Co substituting for Al at the Σ5 (210)[001] symmetric tilt grain boundary in CsCl-type RuAl, 0.84 solute atoms per nm² by r²SCAN + Landauer transport (remark: this method missed its lab check on pure metals' clean boundaries; what a magnetic solute adds depends strongly on the functional; the functionals differ on the solute's moment; may not be converged) => spin-resolved specific resistance (spin up) 3.76 fΩ m², spin-down specific resistance 3.67 fΩ m²
Mn-for-Si substitution at the (131) twin boundary of C54-TiSi2, coverage of 1.37 solute atoms per nm², with c the longest axis and a the shortest by PBEsol + Landauer transport (remark: the same calculation in r2SCAN missed its lab check on pure metals' clean boundaries; what a magnetic solute adds depends strongly on the functional; may not be converged) => spin-resolved specific resistance (spin up) 3.74 fΩ m², spin-down specific resistance 3.80 fΩ m²
Ni impurity at the fcc Rh Σ9 (221)[1-10] symmetric tilt GB, sitting substitutionally on Rh positions, solute excess counted as 4.62 solute atoms per nm² by LDA + Landauer transport (remark: the same calculation in r2SCAN missed its lab check on pure metals' clean boundaries; what a magnetic solute adds depends strongly on the functional; the functionals differ on the solute's moment; may not be converged; its magnetic state is unsure) => spin-resolved specific resistance (spin up) 0.928 fΩ m², spin-down specific resistance 0.928 fΩ m²
symmetric Σ5 [001] tilt grain boundary on the (210) plane of CsCl-type NiAl containing Mn in place of Ni, GB solute coverage = 1.36 atoms nm⁻² by r²SCAN + Landauer transport (remark: this method missed its lab check on pure metals' clean boundaries; what a magnetic solute adds depends strongly on the functional; may not be converged) => spin-resolved specific resistance (spin up) 1.67 fΩ m², spin-down specific resistance 2.18 fΩ m²